DFT results

crystal & space group & case & method & remark & result \\
\hline
decomposition of surface-bound HCHO to surface-bound HCO and H on Ru(0001) with 2.0 coadsorbed CH$_2$CHCHCH$_2$ per nm² & - & 1.02 nm² of surface per periodic cell & rev-vdW-DF2 & - & C-H bond length in the transition state (breaking bond) 1.51 Å; TS imaginary mode frequency with a frozen slab (absolute value) 751 cm-1; Q$_{ads}$^TS (Bader, net) -0.70 e; ZPE difference between transition state and initial state -0.14 eV \\
pristine Pt(111) & - & ordered monolayer of the phosphonic acid C11H25O4P (R-PO(OH)2 → RPO3H* + ½ H2, R = 11-hydroxyundecyl) & r²SCAN+rVV10 on rev-vdW-DF2 geometries & this kind of calculation missed its lab check; at one density or more, includes a rearrangement of the surface & grafting density giving the lowest per-molecule energy (of 3.75, 4.28 and 5) 5.00 molecules/nm² \\
pentatitanium trisilicide & #193 & vanadium diffusing by the vacancy mechanism, Ti-site substitutional–vacancy pair, vacancy also on the Ti site & optB86b-vdW on r²SCAN geometries & not checked against measurements & vacancy–solute binding energy, positive for attraction 0.02 eV \\
oxygen vacancy near the a-SiO$_2$/β-Ga$_2$O$_3$($\bar{2}$01) interface & - & 5.1 Å into the amorphous SiO2 from interface 1, total charge +1, reaction: Si-H-Si → Si-Si + H on a nearby anion & DFT-r2SCAN & one path at one site in one model; the products have a lower arrangement; not checked against measurements & reverse activation energy 1.62 eV; reaction energy ΔE$_r$ (E$_{FS}$ − E$_{IS}$) 0.82 eV \\
decomposition of surface-bound NH$_3$ to surface-bound NH$_2$ and H on Mo(321) with 3.0 coadsorbed (CH$_3$)$_3$CN per nm² & - & 1.67 nm² of surface per periodic cell & RPBE//rev-vdW-DF2 & the layer rearranges into a lower form than its reference; the layer has a lower arrangement that the search missed; counts from the reactant's rearranged layer; the top may be too high, as its layer is in a higher form than the reactant's; the search may have missed a lower arrangement of the layer & energy barrier for the surface reaction from the adsorbed initial state 1.20 eV \\
Rh(C$_2$H$_4$)$_2$* → Rh(C$_2$H$_4$)* + C$_2$H$_4$* on the (110) face of RhAl, Al/Rh-terminated, with 4.0 Al(CH$_3$) nm⁻² preadsorbed & - & 1.01 nm² of surface per periodic cell & harmonic transition-state theory on r²SCAN+rVV10//rev-vdW-DF2 & the same calculation in rev-vdW-DF2 missed its lab check on clean surfaces' barriers; an adsorbed state may be short-lived & log10 k$_{fwd}$ (s⁻¹) at 200 °C 6.6; log10 k$_{fwd}$ (s⁻¹) at 300 °C 8.1; log10 k$_{fwd}$ (s⁻¹) at 400 °C 9.1 \\
m-HfO$_2$ ($\bar{1}$11) slab in vacuum (P21/c, 6 cation layers) & - & 2 H$_2$O per side, doping 2 Y_Hf and 1 V_O per 44 Å² cell, dopants in the top cation layer & r²SCAN on r²SCAN+rVV10 geometries & not checked against measurements; includes a lasting rearrangement of the host; sensitive to the arrangement of H & doping-induced change in the vacuum level difference (dopant-side surface minus opposite surface) -0.43 eV \\
splitting of Ni(CH$_2$CHCH$_2$)* into Ni* and CH$_2$CHCH$_2$* on Si-terminated NiSi$_2$(111) precovered by 7.8 Si per square nanometre & - & 1.15 nm² of surface per periodic cell & rev-vdW-DF2 & this method missed its lab check on clean surfaces' barriers; the saddle has no imaginary mode on a rigid slab; DFT didn't follow the whole path; the clean surface's value is doubtful; it binds differently on the clean surface & TS energy shift, covered minus clean surface, gas-referenced 0.47 eV \\